Calculated properties

[hybrid DFT (HSE06)] vanadium on Mo's site beside O on Se's site in free-standing monolayer 2H-MoSe2 (remark: a hybrid suits the metal reservoir poorly; a lower bound, as the guest's own compounds aren't counted; not checked against measurements): formation energy when neutral (Mo-rich, with V from bcc V and O from O2 gas) = -2.37 eV, formation energy when neutral (Se-rich, with V from bcc V and O from O2 gas) = -3.53 eV
[r²SCAN+rVV10] Al on W's site beside a vacancy of Se in free-standing monolayer 2H-WSe2 (remark: a lower bound, as the guest's own compounds aren't counted; not checked against measurements): formation energy when neutral (W-rich, with Al from fcc Al) = 3.33 eV, formation energy when neutral (Se-rich, with Al from fcc Al) = 2.52 eV
[rev-vdW-DF2] WS2 (2H, freestanding monolayer, 2% biaxial compression) with Mo in place of one W atom (remark: not checked against measurements): formation energy when neutral (from bcc Mo and bcc W) = -0.21 eV
[r²SCAN+rVV10] Ca_Mo defect in a free-standing 2H-MoS2 monolayer (remark: a lower bound, as the guest's own compounds aren't counted; not checked against measurements): formation energy when neutral (Mo-rich, with Ca from fcc Ca) = 2.97 eV, formation energy when neutral (S-rich, with Ca from fcc Ca) = 0.19 eV